Buckingham (force field) predicts that anatase TiO2 (I41/amd) (under biaxial strain of +2% in the (001) plane) has a strain energy of 11.53 meV/atom and a mean in-plane stress σ∥ (positive = tensile) of 7.917 GPa.
When La2O3 (P-3m1) at ambient pressure is measured, the band gap is 6.0 eV. PBE0@PBE gives hexagonal La2O3 (external pressure of 9 GPa) a computed band gap of 6.37 eV.
MACE-MPA-0 (machine-learned potential) predicts that tetragonal K2SrSnCl6 (potassium strontium tin chloride) (P4/mmm) has a frequency of the lowest Γ-point optical mode (negative values denote imaginary frequencies) of -43.81 1/cm.
DFT-PBEsol gives monoclinic Ni3PdSi4 (nickel palladium silicide) (Pm) an average DOS within approximately ±0.2 eV of the Fermi level of 0.285 states/eV per atom.